First-principles data

* Dy<sub>3</sub>Al<sub>2</sub> (#136): r2SCAN total magnetic moment without the 4f contribution 0.00 μB per formula unit
* Ag<sub>3</sub>Sc(PO<sub>4</sub>)<sub>2</sub> (#12): r2SCAN m<sub>h</sub>* (⊥ ab plane) 2.8 m_0, hole effective mass along the b axis 18 m_0, m*<sub>h</sub>,a 22 m_0
* VFeB (#189): r2SCAN magnetization M 0.00 μ_B/atom
* AcCrUO6 (P-31c): r2SCAN+U Cr 3d electron count per atom (filled states) 4.1, occupied Cr 3d band center relative to the valence band maximum -2.13 eV, Ac 6d electron count per atom (filled states) 0.9, occupied Ac 6d band center relative to the valence band maximum -3.47 eV, Ac 5f electron count per atom (filled states) 0.4, occupied Ac 5f band center relative to the valence band maximum -2.78 eV
* ordered In<sub>0.5</sub>Ga<sub>0.5</sub>F<sub>2</sub> (#15): r2SCAN shifted to the HSE06 gap direct-transition absorption onset at α = 1 × 10⁴ cm⁻¹ 3.90 eV, calculated absorption onset energy minus bandgap 0.36 eV, direct-transition absorption onset at α = 10 × 10⁴ cm⁻¹ 4.32 eV, absorption coefficient at 589 nm from direct transitions 0.00 per μm, limiting efficiency of a 0.5-micrometre-thick solar cell based on the direct absorption spectrum 0.1 %
* Tl<sub>2</sub>Al<sub>2</sub>Sb<sub>2</sub>O<sub>7</sub> (#164): r2SCAN atomic volume 18.0 Å³/atom
* MgAu<sub>3</sub>Zn<sub>2</sub> (#65): r2SCAN absorption cross section per unit volume of a small sphere in water from 400 to 700 nm 9.8 μm²/μm³, absorption cross section per unit volume of a small sphere in water from 700 to 1350 nm 2.5 μm²/μm³
* Ti<sub>3</sub>MnIr<sub>4</sub> (#123): r2SCAN ΔH<sub>f</sub> -0.82 eV/atom
* TiTa<sub>6</sub>Nb<sub>2</sub> (#164): r2SCAN K<sub>0</sub> 185 GPa
* Zr<sub>5</sub>Pd (#123): r2SCAN shear modulus G 36.5 GPa, modulus of elasticity in tension 97.9 GPa, Poisson's coefficient ν 0.34, density ρ 7.19 g/cm³, bulk modulus B 103 GPa, universal elastic anisotropy index 2.3
* AgMgAsO<sub>4</sub> (#82): r2SCAN principal component of the electric field gradient at the silver site 6.40 ×10²¹ V/m², EFG asymmetry parameter η at the Ag site 0.00, principal component of the electric field gradient at the magnesium site 0.75 ×10²¹ V/m², EFG asymmetry parameter η at the Mg site 0.00, Mg quadrupolar coupling magnitude 3.62 MHz, position of the highest-frequency peak in the magnesium NQR spectrum 1.09 MHz
* TaNiSe<sub>5</sub> (#63): r2SCAN+rVV10 principal component of the electric field gradient at the nickel site -0.84 ×10²¹ V/m², EFG asymmetry parameter η at the Ni site 0.64, Ni quadrupolar coupling magnitude 3.29 MHz, position of the highest-frequency peak in the nickel NQR spectrum 1.75 MHz, principal component of the electric field gradient at the tantalum site -4.52 ×10²¹ V/m², EFG asymmetry parameter η at the Ta site 0.36